Simulation summary

## Ti adatom on freestanding monolayer 2H-WSe2 under 4% biaxial tensile strain
HSE06 results
remark: depends on the cell's size; the same atoms are lower as another defect; not checked against measurements
formation energy when neutral (from hcp Ti): 2.59 eV

## Te on S's site beside a vacancy of S across the layer in free-standing monolayer 2H-WS2
rev-vdW-DF2 results
remark: a lower bound, as the guest's own compounds aren't counted; not checked against measurements
formation energy when neutral (W-rich, with Te from solid Te): 1.90 eV
formation energy when neutral (S-rich, with Te from solid Te): 4.39 eV

## Co_B in free-standing monolayer h-BN
HSE06 results
remark: depends on the cell's size; a hybrid suits the metal reservoir poorly; a lower bound, as the guest's own compounds aren't counted; not checked against measurements
formation energy when neutral (B-rich, with Co from hcp Co): 6.10 eV
formation energy when neutral (N-rich, with Co from hcp Co): 3.43 eV